Crystal & Case & Theory & Remark & Result \\
\hline
hexafluorobutadiene adsorbed on hydroxylated monoclinic ZrO2(-111), with 4.5 bridging OH per nm² & coverage 0.75 per nm², intact & HSE06-D3//r²SCAN+rVV10 & not checked against measurements & adsorption energy (negative if bound) -1.27 eV \\
benzene adsorbed on bare cubic TaN(100), distorted & coverage 0.65 per nm², intact & r²SCAN+rVV10 & the thin slab distorts; the surface is metastable, as it has a lower form & net Bader charge on the adsorbate -0.97 e; work function change on adsorption -0.07 eV \\